DFT results

LAK with a full core hole on r²SCAN geometries predicts that an O atom (neighbours Zn at 2.01 Å (which has 4 O), Zn at 2.04 Å (5 O), Zn at 2.09 Å (4 O), In at 2.21 Å (5 O)) in amorphous In-Zn-O with In:Zn = 1:2 (defect-free, melt-quenched sample 4, broadened by 1 eV, energy scale aligned to the experimental peak of ZnO) (remark: such values missed their lab check; a learned potential made the glass) has an O K-edge absorption threshold (taken at a cross-section of 0.25 Mb) of 531.62 eV, a center of gravity of the O K-edge absorption from 528 to 548 eV of 538.07 eV, a photon energy of the 1st of 3 absorption maxima at the oxygen K edge of 534.0 eV, an O K-edge XAS peak position (peak 2 of 3) of 537.5 eV and an energy of the 3rd of 3 peaks in the O K-edge XAS spectrum of 541.6 eV.
rev-vdW-DF2 gives HCO adsorbed on Mo(110) precovered with 4.5 N(CH3)2 per nm² (1.12 nm² cell) a d(C_ads–Mo_surf), shortest of 2.12 Å, a d(O_ads–Mo_surf), shortest of 2.13 Å, an intra-adsorbate C–H bond length of 1.11 Å and an intra-adsorbate C–O bond length of 1.39 Å.
PBEsol on HSE06 geometries predicts that Sr replacing Hf complexed with Sn replacing Hf in monoclinic hafnium oxide [P21/c] (charge -1, spin 1/2, about C1 symmetry, nucleus: Hf with 7 O at 2.03 to 2.29 Å, 2.14 Å from the atom with the most spin) (remark: this charge is never the stable one; the isotropic part lacks core polarization) has an A_iso(¹⁷⁷Hf) of -7.21 MHz and a dipolar ¹⁷⁷Hf hyperfine coupling constant T (A∥ = a_iso + 2T) of 1.45 MHz.
r²SCAN+rVV10 predicts that a top Pb atom (originally bonded to 7 F) carrying 1 C2H5 (the surface has 1 F fewer) on β-PbF2(111) slab (surface area of 1.35 nm² per cell) has a net Bader charge on the Pb atom of 1.21 e, a net Bader charge of all ligands of -0.36 e, a displacement of the Pb atom away from the surface of -0.48 Å, a minimum Pb-surface bond length of 2.40 Å and a remaining surface coordination of the Pb atom, ligands excluded of 4.